Computed values

When orthorhombic MoCr3C2N2 in Fmm2 is calculated with r²SCAN, the atomic volume is 8.7 Å³ per atom. We ran r²SCAN on the (100) facet of rock-salt ThC and found that its electron work function is 2.86 eV.